At the r2SCAN + spin-orbit coupling level, tetragonal MnPd15Au4 [P4/mmm] shows a magnetic anisotropy constant of 0.19 MJ/m³ and a magnetic anisotropy energy of 0.36 meV per magnetic atom. According to r2SCAN + spin-orbit coupling, Nb2Co2Ni [Immm] has a magnetic anisotropy constant of 0.14 MJ/m³ and a magnetic anisotropy energy of 0.030 meV per magnetic atom. At the r2SCAN + spin-orbit coupling level, monoclinic TlMnVF6 [C2] shows a magnetic anisotropy constant of 0.061 MJ/m³ and a magnetic anisotropy energy of 0.029 meV per magnetic atom. At the r2SCAN + spin-orbit coupling level, orthorhombic Sc5MnRh6 [Immm] shows a magnetic anisotropy constant of 0.013 MJ/m³ and a magnetic anisotropy energy of 0.016 meV per magnetic atom. According to r2SCAN + spin-orbit coupling, monoclinic Ag3Fe(AsO4)2 [C2/m] has a magnetic anisotropy constant of 0.042 MJ/m³ and a magnetic anisotropy energy of 0.047 meV per magnetic atom. At the r2SCAN + spin-orbit coupling level, monoclinic Fe2NbS3 [P21/m] shows a magnetic anisotropy constant of 0.017 MJ/m³, a magnetic anisotropy energy of 0.0058 meV per magnetic atom, a magnetic anisotropy field of 0.081 T, a magnetic hardness parameter of 0.28 and a bound on the energy product of 29 kJ/m³. According to r2SCAN + spin-orbit coupling, tetragonal Sc5Co4Ir [P4/mmm] has a magnetic anisotropy constant of -0.038 MJ/m³ and a magnetic anisotropy energy of -0.0094 meV per magnetic atom. At the r2SCAN + spin-orbit coupling level, rhombohedral Mn4Fe8GeSi3 [R-3m] shows a magnetic anisotropy constant of 0.89 MJ/m³ and a magnetic anisotropy energy of 0.081 meV per magnetic atom. At the r2SCAN + spin-orbit coupling level, PbFe2(P2O7)2 [P-1] shows a magnetic anisotropy constant of 0.085 MJ/m³ and a magnetic anisotropy energy of 0.069 meV per magnetic atom. At the r2SCAN + spin-orbit coupling level, tetragonal FeCoGa2 [P4/mmm] shows a magnetic anisotropy constant of 0.35 MJ/m³ and a magnetic anisotropy energy of 0.054 meV per magnetic atom. At the r2SCAN + spin-orbit coupling level, tetragonal ScMnCoB2 [I-4m2] shows a magnetic anisotropy constant of 1.47 MJ/m³ and a magnetic anisotropy energy of 0.24 meV per magnetic atom. According to r2SCAN + spin-orbit coupling, orthorhombic Cr2SnTeO8 [Cmmm] has a magnetic anisotropy constant of 0.0033 MJ/m³ and a magnetic anisotropy energy of 0.0014 meV per magnetic atom.